Calculated properties

## AgCuIn2 [P-6m2]
HISS results
calculated band gap Eg: 0.0 eV

## Ca2RuO4 [I4/mmm]
HLE17 results
optical reflectance for 589 nm light: 9.596 %
refractive index at 589 nm: 1.664
extinction coefficient at 589 nm: 0.516
refractive index at 193 nm: 1.971
extinction coefficient at 193 nm: 1.842

## TiAuIn2 [P4/mmm]
r²SCAN results
density of electronic states g(E) within roughly 0.2 eV on either side of the Fermi level: 0.535 states/eV per atom
mean magnitude of the group velocity on the Fermi surface: 4.506 10⁵ m/s

## Sb3InTe6 [R3m]
r²SCAN+D3(BJ) results
density ρ: 6.404 g/cm³
mean distance to the closest neighbouring atom: 3.003 Å
lattice constant a: 4.279 Å
lattice parameter c: 61.12 Å
⟨dNN⟩ (Sb site, 6-fold coordination): 3.079 Å